Computed values

| Formula | Case | Functional | Remark | Result |
|---|---|---|---|---|
| low-cristobalite SiO2 (101) facet terminated by single silanols at 4.9/nm² | S atom (in Cl2HMoOS; bonded to H and Mo; accepting an H bond from O) of the adsorbed product of the step O-MoOCl3* + H2S → O-MoOCl2(SH)* + HCl (earlier: MoOCl4 binds at O-H and loses Cl as HCl), surface concentration Γ = 0.61 nm⁻² | HSE06 ΔSCF on r2SCAN+rVV10 geometries | its lab check passed, but had no case like this; the product may have lower forms | S 2p3/2 binding energy (referenced to the vacuum level of the adsorbate-free surface, calibrated to one measured line) 168.46 eV |
| clean NiAl(110) | S atom (in F3S; bonded to 3 F, and to Ni of the surface) of reacted SF6 (split into F3S (on Ni) and 3 × F (on Al)), surface concentration Γ = 1.08 nm⁻² | RPBE ΔSCF on r2SCAN+rVV10 geometries | its lab check passed, but had no case like this; other products may be lower | S 2p3/2 binding energy (referenced to the Fermi level, calibrated to one measured line) 167.23 eV |
| Ir(111) with one fcc-bound O atom per four top-layer Ir atoms (2×2 periodicity) | S atom (bonded to 2 O, and to O of the surface) of intact adsorbed SO2, surface concentration Γ = 0.98 nm⁻² | PBEsol ΔSCF on r2SCAN+rVV10 geometries | a bond of the surface opens | S 2p3/2 binding energy (referenced to the Fermi level, calibrated to one measured line) 165.46 eV |
| pristine ruthenium (0001) substrate | S atom (bonded to 3 Ru of the surface) of reacted H2S (split into S (on Ru) and 2 × H (on Ru)), surface concentration Γ = 0.99 nm⁻² | PBEsol ΔSCF on r2SCAN+rVV10 geometries | other products may be lower | S 2p3/2 binding energy (referenced to the Fermi level, calibrated to one measured line) 161.64 eV |
| bare W(110) | S atom (in C2H5S; bonded to C, and to 3 W of the surface) of the adsorbed product of the step EtSH → SEt* + H* (EtSH dissociates at a bond to H), coverage 0.88 per nm² | r2SCAN ΔSCF on r2SCAN+rVV10 geometries | its lab check passed, but had no case like this; the product may have lower forms | S 2p3/2 binding energy (referenced to the Fermi level, calibrated to one measured line) 162.88 eV |
| non-crystalline HfO2 carrying 6.7 OH per nm² of surface | S atom (bonded to H and C, and to Hf of the surface) of intact adsorbed MeSH, surface concentration Γ = 0.84 nm⁻² | r2SCAN ΔSCF on r2SCAN+rVV10 geometries | its lab check passed, but had no case like this; one small patch, and a learned potential made the glass | S 2p3/2 binding energy (referenced to the vacuum level of the adsorbate-free surface, calibrated to one measured line) 168.47 eV |
| clean Si(100)-p(2×2) surface with asymmetric dimers | S atom (bonded to H and C, and to Si of the surface) of intact adsorbed BuSH, surface concentration Γ = 0.85 nm⁻² | HSE06 ΔSCF on r2SCAN+rVV10 geometries | its lab check passed, but had no case like this | S 2p3/2 binding energy (referenced to the vacuum level of the adsorbate-free surface, calibrated to one measured line) 169.45 eV |
| pristine cobalt (0001) substrate | S atom (bonded to 3 Co of the surface) of reacted H2S (split into S (on Co) and 2 × H (on Co)), surface concentration Γ = 1.19 nm⁻² | r2SCAN ΔSCF on r2SCAN+rVV10 geometries | other products may be lower | S 2p3/2 binding energy (referenced to the Fermi level, calibrated to one measured line) 160.80 eV |
| bare amorphous InGaZnO4 | S atom (in SH; bonded to H, and to 2 Zn of the surface) of reacted H2S (split into SH (on Zn) and H (on O)), coverage 0.86 per nm² | HSE06 ΔSCF on r2SCAN+rVV10 geometries | its lab check passed, but had no case like this; one small patch, and a learned potential made the glass; other products may be lower | S 2p3/2 binding energy (referenced to the vacuum level of the adsorbate-free surface, calibrated to one measured line) 168.67 eV |
| Mo(110)-(2×1) with 0.5 ML of O in threefold hollow sites | S atom (in C2H5S; bonded to C, and to 3 Mo of the surface) of reacted EtSH (split into C2H5S (on Mo) and H (on Mo)), surface concentration Γ = 0.89 nm⁻² | RPBE ΔSCF on r2SCAN+rVV10 geometries | its lab check passed, but had no case like this; other products may be lower | S 2p3/2 binding energy (referenced to the Fermi level, calibrated to one measured line) 162.31 eV |
| bare (0001) face of beta-Si3N4 | S atom (in C2H5S; bonded to C, and to N and Si of the surface) of reacted EtSH (split into C2H5S (on N and Si) and H (on Si)), surface concentration Γ = 0.67 nm⁻² | PBEsol ΔSCF on r2SCAN+rVV10 geometries | its lab check passed, but had no case like this; the surface is metastable, as it has a lower form; other products may be lower | S 2p3/2 binding energy (referenced to the vacuum level of the adsorbate-free surface, calibrated to one measured line) 170.51 eV |
| zinc-blende ZnS(110), with one H2S for each top Zn, a third of them split into SH and H | - | r2SCAN ΔSCF on r2SCAN+rVV10 geometries | its lab check passed, but had no case like this; the surface is metastable, as it has a lower form | sulfur 2p3/2 ionisation energy (interior line, approx. 6 Å below the surface, relative to vacuum, calibrated against a single measured line) 166.37 eV |
| bare Cu(111) | S atom (in O2S; bonded to 2 O) of reacted SO2Cl2 (split into O2S (on Cu) and 2 × Cl (on Cu)), coverage 1.14 per nm² | r2SCAN ΔSCF on r2SCAN+rVV10 geometries | its lab check passed, but had no case like this; other products may be lower | S 2p3/2 binding energy (referenced to the Fermi level, calibrated to one measured line) 163.70 eV |
| bare RuAl(110) | S atom (bonded to 2 C, and to Ru and Al of the surface) of intact adsorbed thiophene, coverage 1.00 per nm² | RPBE ΔSCF on r2SCAN+rVV10 geometries | its lab check passed, but had no case like this; at best metastable, as a reacted form is lower | S 2p3/2 binding energy (referenced to the Fermi level, calibrated to one measured line) 163.14 eV |
| bare CoSi2(111), ending in a Si-Co-Si trilayer | S atom (bonded to 2 C, and to Co of the surface) of intact adsorbed thiophene, coverage 0.91 per nm² | PBEsol ΔSCF on r2SCAN+rVV10 geometries | its lab check passed, but had no case like this | S 2p3/2 binding energy (referenced to the Fermi level, calibrated to one measured line) 163.56 eV |
| clean NiSi(010) (Pnma setting, b the shortest axis) | S atom (bonded to O and 2 Cl, and to Si of the surface) of intact adsorbed SOCl2, surface concentration Γ = 0.89 nm⁻² | PBEsol ΔSCF on r2SCAN+rVV10 geometries | its lab check passed, but had no case like this; the thin slab distorts; the surface is metastable, as it has a lower form; at best metastable, as a reacted form is lower | S 2p3/2 binding energy (referenced to the Fermi level, calibrated to one measured line) 164.05 eV |